## AlVO4 (space group F-43m), -2% biaxial strain in the (001) plane
HSE06 hybrid DFT results
density: 1.917 g/cm³
mean distance to the nearest neighbour: 1.691 Å
shortest distance from V to its first shell of neighbours: 1.682 Å
longest distance from V to its first shell of neighbours: 1.682 Å
strain normal to the (001) plane: 2.953 %